Computed values

PtSn4 [Ccce] / PW91 / density of states N(E) averaged over approximately EF ± 0.2 eV: 0.307 states/eV per atom
SiO2 (silica) [C2], Ga replacing Si (GaSi) (site 3 of 3), substitution level 1/8 / r²SCAN / calculated largest spacing between adjacent energy levels near the Fermi level: 5.919 eV / calculated energy gap between occupied and unoccupied states: 0.000 eV; vs measured: undoped SiO2 (α-quartz, P3121): band gap = 8.9 eV
BiSb3Se3Te3 [Cm], sheet, 1 layer / PBE+D3(BJ) / cleaving energy: 0.43 J/m²
half-Heusler YAuSn, neutral Sn-on-Au antisite (SnAu), 24 atoms per supercell, pure elements as reference / r²SCAN / defect formation enthalpy ΔHf: 3.35 eV